Task: estimate the hybrid DFT (HSE06) result for Ag3Zn5 (space group Cmmm, #65).
Answer: density of states N(E) averaged over approximately EF ± 0.2 eV 0.183 states/eV per atom

Q: What does hybrid DFT (HSE06) give for AlAsGa2P2 (space group P3m1, #156) (biaxial ε∥ = +1.2%, (0001) plane)?
A: The calculated lowest direct band-gap energy E_dir is 2.181 eV.